Simulation summary

crystal	case	method	remark	quadrupole coupling C_Q of ¹¹⁵In [MHz]
amorphous InGaZnO4 with a low mass density of 4.75 g cm⁻³	In atom (bonded to 5 O at 2.06 to 2.19 Å), defect-free, quenched sample 4	HSE06 on r2SCAN geometries	such values missed their lab check, which had only other elements; a learned potential made the glass	296